Simulation summary

With DFT-LDA, we obtain for HfVW2 (F-43m) an enthalpy of formation of 0.04 eV per atom.